First-principles data

We ran PBEsol on SrNiH6 (space group R-3m) and found that its E_f is -0.32 eV per atom.

When Pb2IrRhN2 (space group Pmmm) is calculated with LDA, the E_f is 0.32 eV per atom.